ordered Cd₀.₅Zn₀.₅Te₀.₅Se₀.₅ in R3m by Stillinger-Weber (force field) (remark: doubtful: the cell and its end members may not have kept one structure) → ΔH_mix relative to CdZnSe₂ (R3m) and CdZnTe₂ (R3m) -18.70 meV per atom